Calculations on the N_O defect in A-type lanthanum(III) oxide (charge -1, at a 4-fold site of O, C3v symmetry, local vibrational mode: the only one, 2-fold degenerate) with PBEsol at r2SCAN's lattice (remark: its lab check passed, but had no case like this; may lie within the host's longitudinal optical band) yield a harmonic wavenumber of 542 cm⁻¹.
Calculations on the band of the rock of CH3 bonded to Mo and Si (the 2nd highest in wavenumber of 3 such; 2 modes per cell) at the reacting site after the step SiHMe3 → SiMe3* + H* on bare Mo(110) (1.1 nm² cell) with rev-vdW-DF2 (remark: such values missed their lab check in r2SCAN+rVV10; the product may have lower forms) yield an intensity-weighted centroid of the harmonic frequencies of 735 cm⁻¹.
With rev-vdW-DF2, we obtain for the band of the torsion of OH bonded to Si (the higher in wavenumber of 2 such; one mode per cell) at the reacting site after the step Hf-O-H* + InMe3 → Hf-O-InMe2* + CH4 (earlier: HfCl4 binds at O-H and loses Cl as HCl, then H2O replaces the grafted group's Cl with OH, releasing HCl (three times)) on α-cristobalite SiO2(101) with 4.9 single silanols per nm² (1.6 nm² cell) (remark: such values missed their lab check in r2SCAN+rVV10; the product may have lower forms) a harmonic wavenumber of 905 cm⁻¹.
Calculations on the C_i defect in ZB gallium monoarsenide (charge 0, Cs but nearly C2v symmetry, local vibrational mode: the highest of 2, mainly a stretch of As-C) with PBEsol at r2SCAN's lattice (remark: the ground state's spin is unsure) yield a harmonic mode frequency ω (64-site supercell, Brillouin zone sampled at one point) of 788 cm⁻¹.